α-cristobalite SiO₂(101) slab bearing 4.9 single silanols (≡Si-OH) per square nanometer of surface, band of the antisymmetric Mo-Cl stretch of Cl bonded to Mo (the higher in wavenumber of 2 such; one mode per cell) at the reacting site before the step O-MoCl4* + H2O + H2O → O-MoCl3(OH)* + HCl + H2O (earlier: MoCl5 binds at O-H and loses Cl as HCl), 1.6 nm² surface cell; rev-vdW-DF2 (remark: such values missed their lab check in r2SCAN+rVV10); harmonic wavenumber: 423 cm-1
clean AlN(10-10), band of the wag of NH2 bonded to Al and N (one mode per cell) at the reacting site after the step N2H4(g) → N2H3* + H* (at two bonded surface atoms (bare Al and bare N)), 1.2 nm² surface cell; r2SCAN+rVV10 (remark: the product may have lower forms); harmonic wavenumber: 1196 cm-1; harmonic wavenumber with D in place of H: 873 cm-1
amorphous Al2O3 with 7.2 OH per nm², band of the bend of OH bonded to two Al (the 2nd highest in wavenumber of 6 such; one mode per cell), 1.1 nm² cell; r2SCAN+rVV10 (remark: such values missed their lab check in r2SCAN+rVV10; one small patch, and a learned potential made the glass); harmonic wavenumber: 1078 cm-1; harmonic wavenumber with D in place of H: 811 cm-1
HfZrO4 (Pc), C on O's site next to Sr on Hf's site, polar orthorhombic phase, Hf and Zr in alternate (001) planes, charge +4, at a 3-fold site of O, C1 symmetry, local vibrational mode: the highest of 5, mainly a stretch of O-C; r2SCAN (remark: its lab check passed, but had no case like this; the structure changed as it relaxed); harmonic wavenumber: 1544 cm-1; harmonic wavenumber (¹³C in place of ¹²C at the defect's C): 1500 cm-1; harmonic wavenumber (¹⁸O in place of ¹⁶O at an O 1.27 Å from the defect's C): 1527 cm-1